According to DFT (PBEsol), RbTl3Si2Se6 (P1) has a relative permittivity εr (electronic contribution, averaged over directions) of 7.463 and a mean long-wavelength refractive index of 2.732.
At the DFT (PBEsol) level, delta-tungsten monocarbide (+4.5% shear strain between [0001] and [11-20]) shows a N(E) within ~0.2 eV of EF of 0.152 states/eV per atom, a mean Fermi speed of 5.333 10⁵ m/s, an E(ε) − E(0) of 20.87 meV per atom and a stress in shear of 14.36 GPa.
At the rVV10 level, PtV2S4Se2 (C2/m) (remark: without LO-TO splitting) shows an ω_max(Γ) of 380 cm^-1.
At the CHGNet 0.3.0 (machine-learned potential) level, WMoSn (I4/mmm) (+1% biaxial strain in the (001) plane) shows an E(ε) − E(0) of 1.258 meV per atom and a mean biaxial stress (tension positive) of 1.051 GPa.
According to MACE-MPA-0+D3(BJ) (machine-learned potential), Sb4O4SeS (Pm, monoclinic) has a formation energy from the elements of -1.02 eV/atom.
At the PET-OMAD-S (machine-learned potential) level, Al2RhPd3Ta2 (I4mm, tetragonal) shows a transverse elastic wave velocity in the polycrystal of 2.629 km/s and a Debye temperature from elastic constants of 357.6 K.
According to DFT-LDA, Sn3STe5 (P3m1) has a formation energy from the elements of -0.15 eV/atom.
At the optB86b-vdW level, Au2Br3Cl (Pm) (at 8 GPa) shows a N(E) within ~0.2 eV of EF of 0.478 states/eV per atom.
At the r2SCAN meta-GGA level, Y3AsTe2 (P-3m1, trigonal) (+0.75% biaxial strain in the (0001) plane) shows an out-of-plane strain ε⊥ for the (0001) orientation of -0.769 %.
According to HSE06 hybrid DFT, V2MoNbC2 (P4mm, tetragonal) has a N(E) within ~0.4 eV of EF of 0.400 states/eV per atom.
At the DFT-LDA level, ordered AgGe0.5Si0.5Te2 (Fmm2, orthorhombic) shows a volume of 28.4 A^3/atom.
According to rVV10, YHBrI (P63mc, hexagonal) (at 3 GPa) has a volume of 22.7 A^3/atom.
At the HSE06+BSE level, ZrBa2GeO6 (Fm-3m, cubic) (on the lattice of Ba2ZrSnO6) shows a 589 nm refractive index with excitonic contributions included of 2.188.
At the r2SCAN meta-GGA level, fergusonite lutetium orthoniobate (C2/c, monoclinic) (+1.6% uniaxial strain along [100]) (remark: without LO-TO splitting) shows an ω_max(Γ) of 804 cm^-1.
At the DFT (PBEsol) level, AlB3Sb2As2 (Cm, monoclinic) shows a softest optical mode frequency at q = 0 (negative if unstable) of 42.75 cm^-1.
At the DFT (PBEsol) level, Be4CdZn3Se8 (P3m1) (remark: without LO-TO splitting) shows an ω_max(Γ) of 546 cm^-1.
According to B3PW91, YFBr2 (P63/mmc, hexagonal) has a theoretical min. direct gap of 5.454 eV.
According to DFT (PBEsol), Ca4OS3 (Pmn21, orthorhombic) (+3.6% shear strain between [100] and [010]) (remark: without LO-TO splitting) has an ω_max(Γ) of 374 cm^-1.
At the TM level, Sc3K3TeSe5 (Cm, monoclinic) shows a mh* (harmonic average over directions) of 0.392 m_e and an energy relative to the composition-weighted average of KScSe2 and KScTe2 in their R-3m forms of 10.65 meV per atom.
At the r2SCAN meta-GGA level, ordered Al0.5In0.5P0.25As0.75 (C2/m, monoclinic) (+1.2% biaxial strain in the (001) plane) shows a volume of 20.3 A^3/atom.
At the PET-OMAD-S (machine-learned potential) level, ordered KI1.5Br0.5 (C2/m, monoclinic) shows a highest Gamma-point phonon wavenumber of the calculated cell of 171.3 cm^-1.
According to DFT (PBEsol), Ru5Cu3 (P-6m2) (remark: without LO-TO splitting) has an ω_max(Γ) of 273 cm^-1.
According to r2SCAN meta-GGA, PbIn2Br2I2 (C2/m, monoclinic) has a bulk modulus B of 15 GPa.
At the rVV10 level, ordered Hf0.5Zr0.5STe (P-3m1, trigonal) (+0.5% biaxial strain in the (0001) plane) shows a theoretical bandgap of 0.00 eV.